First-principles data

| Formula | Symmetry | Theory | Electron band mass [m₀] |
|---|---|---|---|
| rhombohedral Ag(BF4)3 | R3c, rhombohedral | r2SCAN | 8.60 |
| TlMnMoF6 | P-31c | r²SCAN+U | 0.99 |
| tetragonal HoPaN2Se | I4mm, tetragonal | r2SCAN | 1.60 |
| monoclinic K2Hg3Ge2S8 | C2, monoclinic | r²SCAN+rVV10 | 0.40 |